r²SCAN run on AlTaO4 [C2/m], on the lattice of GaTaO4 finished: static dielectric constant κ = 12.2
r²SCAN run on BiCsK₂O₄ [I4̄2m], at p = 5 GPa finished: static dielectric constant κ = 8.1